First-principles data

| crystal | case | theory | remark | result |
|---|---|---|---|---|
| cell of 16 SrO formula units in the NaCl structure with 4 Be substituting for Sr | single SQS, zero stress, space group P1 | GGA-PBEsol | not checked against measurements | lowest zone-center optical phonon (32-atom cell, no LO-TO splitting) 55 cm-1; highest zone-center optical phonon (32-atom cell, no LO-TO splitting) 962 cm-1 |
| BaZrO3 perovskite with 2 H_i and 1 V_Ba per 8 f.u. | lowest-energy configuration found, zero stress, space group Pmm2 | GGA-PBEsol | not checked against measurements | lowest zone-center optical phonon (41-atom cell, no LO-TO splitting) 61 cm-1; highest zone-center optical phonon (41-atom cell, no LO-TO splitting) 3601 cm-1 |